Simulation summary

| crystal | space group | functional | N(EF) [per eV per atom] |
|---|---|---|---|
| GaZn4Au3Ca2 | #115 | r²SCAN | 0.44 |
| Y6Si2AsSe3 | #12 | r²SCAN | 0.18 |
| SnTeSe | #31 | r2SCAN+rVV10 | 0.11 |
| Ca2Pt2Sb | C2/c | r²SCAN | 0.39 |